Computed values

| Compound | System | Theory | Remark | Factor by which the forward reaction is faster with hydrogen than with deuterium at 125 °C | Factor by which the forward reaction is faster with hydrogen than with deuterium at 400 °C |
|---|---|---|---|---|---|
| •Ge≡Si3 dangling-bond center close to the SiO2/relaxed Si0.75Ge0.25(001) interface | 0.5 Å into the Si0.75Ge0.25 from interface 2, total charge +1, reaction: Ge-H + H in a bond of the channel → bare Ge + H2 | r²SCAN + harmonic transition-state theory | one path at one site in one model; may include a change elsewhere in the stack; the reactants have a lower arrangement; only H's modes are counted; no tunnelling; the same calculation in HSE06 missed its lab check | 2.5 | 1.8 |